Q: What does r²SCAN give for polar Pca2₁ Hf$_{0.5}$Zr$_{0.5}$O$_{2}$ containing La on 6.25% of cation sites together with compensating O-site vacancies on 1.56% of O sites ((111) growth plane, 0% biaxial strain, disorder represented by a single quasi-random Hf$_{15}$Zr$_{15}$La$_{2}$O$_{63}$ supercell) (remark: not checked against measurements)?
A: The ⟨ε^S⟩, static relative permittivity is 24.7, the clamped out-of-plane dielectric constant of the film (static) is 24.9, the ⟨ε$_{∞}$⟩ is 4.83, the static k value along the long a-axis at fixed strain is 21.7, the b-axis static k value at fixed strain is 26.0 and the polar-axis (c) static dielectric constant, strain-clamped is 26.5.